Calculated properties

formula & space group & functional & mean atoms-in-molecules (AIM) charge on Eu [e] & mean atoms-in-molecules (AIM) charge on Co [e] & mean atoms-in-molecules (AIM) charge on Si [e] & mean atoms-in-molecules (AIM) charge on N [e] \\
\hline
EuCoSiN & P4/nmm & r2SCAN meta-GGA & 1.59 & -0.63 & 1.09 & -2.04 \\